DFT results

DFT (r2SCAN) predicts that Zn diffusion along the (11-21)[1-100] symmetric tilt grain boundary in hcp Ru (remark: this method missed its lab check) has a relative stability of substitutional Zn (energy above the lowest-energy Zn state there) of 0.00 eV and an energy of substitutional Zn paired with an Ru-site vacancy, relative to the lowest-energy Zn state there of 1.77 eV.